DFT results

With r2SCAN+U, we obtain for Mn₃SiO₈ (Pmc2₁) a formation energy of -2.10 eV/atom.
With DFT-r2SCAN, we obtain for Mg₃GaN₃ (P2/m) a formation energy of -0.83 eV/atom.
With r2SCAN+rVV10, we obtain for Al₂TiS₄ (P31m) a formation energy of -1.30 eV/atom.
With DFT-r2SCAN, we obtain for Na₂MgMoO₄ (Pmn2₁) a formation energy of -2.10 eV/atom.